First-principles data

Y2Pd4GaAl3 in P-4m2 / DFT (r2SCAN) / colour parameter L* 83 / CIELAB a* (+ red, − green) 4 / CIE 1976 b* coordinate 16 / CIE 1976 a,b chroma 17
Hf4C2N in C2/m / DFT (r2SCAN) / D(E$_{F}$) 0.31 per eV per atom